Simulation summary

crystal, symmetry, case, theory, remark, VBM depth below vacuum [eV]
ordered K0.6Na0.4I(010), Immm, t_film = 10.3 Å, PBEsol, -, 5.7
Lu2Ge2O7, C2/m, "(110) surface, 5.4 Å film", r2SCAN, -, 7.0
Ge2Si, P2/m, "(100) surface, 10.3 Å film, hydrogen-capped", LDA, -, 4.6
ZrRb2Cl4Br2(010), C2/m, t_film = 14.5 Å, r2SCAN+SOC, -, 7.2
La2YIn3Te6, C2/m, "(010) surface, 6.7 Å film", HSE06, -, 3.9
HBiSe2O6, -, "neutral O-site vacancy (VO) (site 5 of 6) in a sheet, supercell of 30 atoms", r2SCAN+D3(BJ), doubtful, 5.0
MgPSe3, -, sheet, rev-vdW-DF2, -, 6.1
Ga2Ca3O6(101), I4/mmm, t_film = 11.1 Å, PBEsol, -, 5.2